formula; symmetry; method; result
Ti2GeN; P63/mmc, no. 194; r²SCAN; "root-mean-square Fermi velocity 5.20 10⁵ m/s; plasma frequency along a 5.88 eV; plasma frequency along b 5.88 eV; plasma frequency along c 3.65 eV; ratio of the highest to the lowest plasma frequency 1.61"
PtZn4; I4/m, no. 87; r²SCAN; "root-mean-square Fermi velocity 10.61 10⁵ m/s; plasma frequency along a 6.68 eV; plasma frequency along b 6.68 eV; plasma frequency along c 6.34 eV"
ScNiH3; Cmcm, no. 63; r²SCAN; "root-mean-square Fermi velocity 3.78 10⁵ m/s; plasma frequency along a 5.39 eV; plasma frequency along b 2.63 eV; plasma frequency along c 3.28 eV"
Ta2In2CS2; R-3m; r²SCAN; "root-mean-square Fermi velocity 8.45 10⁵ m/s; plasma frequency along a 6.74 eV; plasma frequency along b 6.74 eV; plasma frequency along c 2.89 eV"
Be5Si3; Cmcm; r²SCAN; "root-mean-square Fermi velocity 5.21 10⁵ m/s; plasma frequency along a 3.69 eV; plasma frequency along b 2.50 eV; plasma frequency along c 3.11 eV"
Pt2Au4Ge; I4/mmm; r²SCAN; "root-mean-square Fermi velocity 7.77 10⁵ m/s; plasma frequency along a 5.86 eV; plasma frequency along b 5.86 eV; plasma frequency along c 7.12 eV"
As3Se2; R-3m, no. 166; r²SCAN; "root-mean-square Fermi velocity 6.85 10⁵ m/s; plasma frequency along a 5.24 eV; plasma frequency along b 5.24 eV; plasma frequency along c 4.41 eV"
NdPdSb2; P4/nmm, no. 129; r²SCAN; "root-mean-square Fermi velocity 4.76 10⁵ m/s; ratio of the highest to the lowest plasma frequency 1.89"
LuB3C; P4/mbm, no. 127; r²SCAN; "root-mean-square Fermi velocity 8.12 10⁵ m/s; plasma frequency along a 3.92 eV; plasma frequency along b 3.92 eV; plasma frequency along c 7.46 eV"
Li2In3Sn3; R-3m; r²SCAN; "root-mean-square Fermi velocity 5.54 10⁵ m/s; plasma frequency along a 2.77 eV; plasma frequency along b 2.77 eV; plasma frequency along c 1.01 eV"
BiSe (bismuth monoselenide); Fm-3m, no. 225; r²SCAN; "root-mean-square Fermi velocity 10.61 10⁵ m/s; plasma frequency along a 8.70 eV; plasma frequency along b 8.70 eV; plasma frequency along c 8.70 eV"
GeTaS3; Pnma, no. 62; r²SCAN; "root-mean-square Fermi velocity 3.68 10⁵ m/s; plasma frequency along a 0.72 eV; plasma frequency along b 3.74 eV; plasma frequency along c 0.88 eV"
Ba2HfTaO6; Fm-3m, no. 225; r²SCAN; root-mean-square Fermi velocity 5.69 10⁵ m/s
LiCu2Sn; Fm-3m, no. 225; r²SCAN; "root-mean-square Fermi velocity 12.21 10⁵ m/s; plasma frequency along a 7.67 eV; plasma frequency along b 7.67 eV; plasma frequency along c 7.67 eV"
Pt3Al4Si4; Ibam; r²SCAN; "root-mean-square Fermi velocity 5.52 10⁵ m/s; plasma frequency along a 3.96 eV; plasma frequency along b 2.04 eV; plasma frequency along c 3.09 eV"
KCa3N12; P6/mmm; r²SCAN; root-mean-square Fermi velocity 2.13 10⁵ m/s
Hf3Ge; P42/n, no. 86; r²SCAN; "root-mean-square Fermi velocity 1.79 10⁵ m/s; plasma frequency along a 1.22 eV; plasma frequency along b 1.22 eV; plasma frequency along c 2.51 eV"
Sc3HfN4; I4/mmm, no. 139; r²SCAN; "root-mean-square Fermi velocity 8.68 10⁵ m/s; plasma frequency along a 5.25 eV; plasma frequency along b 5.25 eV; plasma frequency along c 4.74 eV"
TaVCS2; Pnma, no. 62; r²SCAN; "root-mean-square Fermi velocity 2.98 10⁵ m/s; plasma frequency along a 1.76 eV; plasma frequency along b 2.68 eV; plasma frequency along c 0.43 eV"
SrTa2Nb2O6; P4/mmm, no. 123; r²SCAN; root-mean-square Fermi velocity 5.53 10⁵ m/s
NbO-type molybdenum mononitride; -; r²SCAN; "root-mean-square Fermi velocity 5.66 10⁵ m/s; plasma frequency along a 5.29 eV; plasma frequency along b 5.29 eV; plasma frequency along c 5.29 eV"
Au5ZnSi; P4/mmm, no. 123; r²SCAN; "root-mean-square Fermi velocity 10.89 10⁵ m/s; plasma frequency along a 7.33 eV; plasma frequency along b 7.33 eV; plasma frequency along c 7.40 eV"
Ba2C6(CN2); P-3m1, no. 164; r²SCAN; "root-mean-square Fermi velocity 8.47 10⁵ m/s; plasma frequency along a 4.60 eV; plasma frequency along b 4.60 eV; plasma frequency along c 0.71 eV; ratio of the middle to the lowest plasma frequency 6.4"
PaTcGe; P-62m, no. 189; r²SCAN; root-mean-square Fermi velocity 2.54 10⁵ m/s
Sn4Sb; I41/a, no. 88; r²SCAN; "root-mean-square Fermi velocity 5.91 10⁵ m/s; plasma frequency along a 3.42 eV; plasma frequency along b 3.42 eV; plasma frequency along c 3.57 eV"
Y2SbTe4; Cmcm; r²SCAN; "root-mean-square Fermi velocity 11.86 10⁵ m/s; plasma frequency along a 5.95 eV; plasma frequency along b 0.63 eV; plasma frequency along c 6.10 eV; difference between the highest and the lowest plasma frequency in r2SCAN 5.47 eV"
AgCd3; P63/mmc, no. 194; r²SCAN; "root-mean-square Fermi velocity 14.11 10⁵ m/s; plasma frequency along a 7.98 eV; plasma frequency along b 7.98 eV; plasma frequency along c 7.87 eV"
LuPt2Ga2; P-3m1, no. 164; r²SCAN; "root-mean-square Fermi velocity 8.84 10⁵ m/s; plasma frequency along a 4.66 eV; plasma frequency along b 4.66 eV; plasma frequency along c 6.26 eV"
Hf5CN4; I4/m; r²SCAN; "root-mean-square Fermi velocity 9.35 10⁵ m/s; plasma frequency along a 7.12 eV; plasma frequency along b 7.12 eV; plasma frequency along c 7.96 eV"
Sb2Te; P-3m1, no. 164; r²SCAN; "root-mean-square Fermi velocity 13.61 10⁵ m/s; plasma frequency along a 8.80 eV; plasma frequency along b 8.80 eV; plasma frequency along c 9.29 eV"
CuAu2Zn3; P4/mmm, no. 123; r²SCAN; root-mean-square Fermi velocity 13.18 10⁵ m/s
ScHf3N4; Pm-3m, no. 221; r²SCAN; "root-mean-square Fermi velocity 10.65 10⁵ m/s; plasma frequency along a 8.02 eV; plasma frequency along b 8.02 eV; plasma frequency along c 8.02 eV"